Calculated properties

[optB88-vdW//r²SCAN+rVV10] bare Cu(111), reaction [C5H7O2]* + AlMe2(OiPr) → Me* + [C5H7O2]AlMe(OiPr)* (AlMe2(OiPr) = isopropoxodimethylaluminium) at a full inhibitor layer of acetylacetone (enol) (bound by Hacac → C5H7O2* + ½ H2; 2.7 per nm²), 1.48 nm² cell (remark: not checked against measurements; from a constrained structure, not a true saddle): ΔE‡ relative to the separated reactants = -1.33 eV, E_TS − E_IS, with the adsorbed state as initial state (IS) = 0.07 eV
[rev-vdW-DF2//r²SCAN+rVV10] clean (110) surface of tungsten, reaction HfCl4 → HfCl3* + Cl* at a full inhibitor layer of (dimethylamino)trimethylsilane (bound by SiMe3(NMe2) → SiC5H14N* + ½ H2; 2.0 per nm²), less one molecule per cell,, 1.48 nm² periodic slab model (remark: not checked against measurements): ΔE‡ relative to the separated reactants = -3.05 eV, E_TS − E_IS, with the adsorbed state as initial state (IS) = 0.25 eV, shift of the transition-state energy by the inhibitor, inhibited less uninhibited surface, each at its best site = -0.43 eV, reaction energy with the products still adsorbed, referenced to the separated reactants = -3.11 eV